At the GGA-PBEsol level, LiLaCdSb2 [Pmmm, no. 47] shows a density of states within about 0.4 eV of the Fermi energy of 0.393 states/eV per atom.